DFT results

| formula | symmetry | case | method | DOS within ~0.4 eV of E_F [states/eV per atom] | spin polarization near the Fermi level [%] | maximum site-projected spin moment [μB] | average in-plane stress (σ_xx + σ_yy)/2 (tensile > 0) [GPa] |
|---|---|---|---|---|---|---|---|
| Fe14CoNi | I4/mmm | (001) biaxial strain, ε_∥ = +2%, ε_⊥ = 0 | PBEsol | 0.896 | -0.78 | 2.503 | 7.648 |